Computed values

Within DD-PBE0, Sr2ZrMnO6 [Fm-3m] (remark: not the ground state) is found to have a calculated band gap of 3.32 eV.

Within PET-OMat-S (machine-learned potential), RbNaZnSe2 [I-4m2] is found to have a VRH shear modulus G of 9.31 GPa, an isotropic Young's modulus in the Voigt–Reuss–Hill (VRH) scheme of 24.29 GPa, an elastic stiffness c11 of 45.75 GPa, an elastic stiffness c12 of 15.17 GPa, an elastic stiffness c13 of 10.21 GPa and an elastic stiffness c33 of 29.37 GPa.

cubic VFeSb (+1% uniaxial deformation along [001]) was studied in DFT (PBEsol), where its calculated band gap equals 0.30 eV.

Within r2SCAN meta-GGA, CuAgB2Se4 [P-1] is found to have a density of 5.309 g cm⁻³, an avg. NN distance r_NN of 2.088 Å, a unit cell dimension a of 4.072 Å, a unit-cell edge length b of 6.211 Å, a c lattice constant of 6.742 Å and an average distance between Cu and its 4 nearest neighbours of 2.407 Å.